DFT results

Within r2SCAN+D4, CaSrSCl2 in P2/m is found to have a hole effective mass (harmonic mean over directions) of 1.181 mₑ and a frequency of the highest optical mode at Γ in the computed cell of 262.4 cm⁻¹. Pt2Mo2Ti3Ta in I4mm was studied in r2SCAN+SOC (remark: doubtful: it includes the strain energy of another functional's geometry), where its ΔH_mix relative to Ti2MoPt (P4/mmm) and Ta2MoPt (P4/mmm) equals -17.71 meV per atom.